First-principles data

According to ωB97X-D3(BJ), gaseous La(NH2)(NMe2)2 (name: amidobis(dimethylamido)lanthanum) has a minimum center–ligand bond length r(La–N) of 2.298 angstrom, a maximum centre-to-ligand La–N distance of 2.320 angstrom, a narrowest N–La–N angle of 119 degrees and a largest N–La–N bond angle of 122 degrees.